Calculated properties

crystal  symmetry  system  theory  calculated smallest direct gap [eV]
AlBN₂  R3m  +1% strain along [0001], no Poisson relaxation  DFT-PBEsol  3.773